* intermetallic TiNb₂Cr [P4/mmm, No. 123]: r2SCAN calculated electronic band gap 0.0 eV
* magnesium molybdenum nitride Mg₃MoN₄ [Pmn2₁, No. 31]: HSE06 calculated electronic band gap 4.3 eV
* strontium lutetium oxide SrLu₂O₄ [Cmcm, No. 63]: r2SCAN+rVV10 calculated electronic band gap 3.4 eV
* ordered Rb₀.₅K₀.₅ZnP [P3̄m1, No. 164]: LDA calculated electronic band gap 0.7 eV
* MoPtAl2 [P4/mmm], on the lattice of MoCuAl2: HSE06 calculated electronic band gap 0.0 eV
* rubidium potassium sodium fluoride RbKNaF₃ [Imm2, No. 44]: HSE06 calculated electronic band gap 7.1 eV
* barium tin iodide Ba₂SnI₆ [C2/m, No. 12], in the Sr₂SnI₆ lattice: MS2 calculated electronic band gap 2.3 eV
* VTa [P4/nmm]: WC calculated electronic band gap 0.0 eV
* wurtzite CdO [P6₃mc, No. 186], +2% strain along [11̄00], no Poisson relaxation: PBE0 calculated electronic band gap 1.7 eV [observed: unstrained CdO (Fm-3m): optical gap 2.5 eV]
* SSeZr [P3m1, No. 156]: r2SCAN+D3(BJ) calculated electronic band gap 0.9 eV [observed: SSeZr (P-3m1): band gap 1.46 eV (single crystal, n-type, approximate)]
* ordered Mg₀.₇₅Hg₀.₂₅S₀.₇₅Te₀.₂₅ [Pmm2, No. 25]: PBEsol calculated electronic band gap 0.8 eV
* scandium indium nitride Sc₄In₃N₇ [R3m, No. 160], -4.5% strain along [0001], no Poisson relaxation: LDA calculated electronic band gap 0.8 eV